First-principles data

## the gas-phase dissociative ionization e⁻ + C2F5CH2OH → CF3CF2CH2O + H⁺ + 2 e⁻, parent molecule: 2,2,3,3,3-pentafluoro-1-propanol
CCSD(T)//ωB97X-D3(BJ) results
thermochemical reaction threshold ΔE(0 K): 18.16 eV

## gas-phase dissociative electron attachment e⁻ + Mg(NEtMe)2 → Mg(NEtMe)⁻ + NEtMe
r2SCAN-D4//ωB97X-D3(BJ) results
remark: not checked against measurements
thermochemical reaction threshold ΔE(0 K): 1.72 eV